At the HSE06 on r2SCAN geometries level, an H atom (neighbours Zn at 1.70 Å (which has 3 O), Zn at 1.71 Å (3 O); nearest O at 2.88 and 2.88 Å) at an O vacancy holding two H (charge 0; as two H on metals; the missing O was bonded to 1 Ga and 3 Zn; nearest metals Ga at 1.8 Å, Zn at 2.0 Å, Zn at 2.7 Å, Zn at 2.8 Å and Zn at 3.1 Å) in a-Ga-Zn-O (cation ratio Ga:Zn = 1:5) (remark: such values missed their lab check, which had only other elements; a learned potential made the glass) shows a quadrupole coupling C_Q of ²H of 0.053 MHz and a field-gradient asymmetry η of 0.51. At the rev-vdW-DF2 level, MoCp2Cl2 adsorbed on Mo(110) precovered with 3.4 C2H5 per nm² (simulation cell of 1.75 nm² in the surface plane) (remark: an adsorbed state may be short-lived; it may split as it lands) shows a shortest bond from adsorbate C to surface Mo of 2.27 Å, a shortest bond from adsorbate H to surface Mo of 2.04 Å, a shortest bond from adsorbate Cl to surface Mo of 2.59 Å, a longest C-C bond length within the adsorbate of 1.50 Å, a longest Mo-C bond length within the adsorbate of 2.47 Å and a C-H bond length within the adsorbate of 1.15 Å. According to LAK on r2SCAN geometries, an O atom (bonded to 2 In and 1 Zn; 3.92 Å from the defect) at an O vacancy (charge +2; the missing O was bonded to 3 In and 1 Zn; nearest metals In at 2.2 Å, Zn at 2.2 Å, In at 2.5 Å, In at 2.5 Å and Zn at 3.2 Å) in amorphous In-Zn oxide (In:Zn = 1:2) (remark: such values missed their lab check; a learned potential made the glass; includes a lasting rearrangement of the glass) has a quadrupole coupling C_Q of ¹⁷O of 4.25 MHz. At the LAK on r2SCAN geometries level, an O atom (bonded to 1 In, 1 Ga and 1 Zn; 3.84 Å from the defect) at interstitial H (charge +1; as a hydroxyl; nearest metals Ga at 2.4 Å, Ga at 2.5 Å, In at 2.6 Å, Ga at 2.7 Å and In at 3.0 Å) in amorphous In-Ga-Zn oxide (In:Ga:Zn = 1:2:1) (remark: such values missed their lab check; a learned potential made the glass) shows a quadrupole coupling C_Q of ¹⁷O of 2.79 MHz.